DFT results

compound & method & remark & band offset VBM(ZnSe) − VBM(ZnGeAs2) [eV] & band offset CBM(ZnSe) − CBM(ZnGeAs2) [eV] \\
\hline
ZnSe(100)/ZnGeAs2(100) interface, coincidence cell 2 & r2SCAN+rVV10 & not checked against measurements & -0.53 & 0.65 \\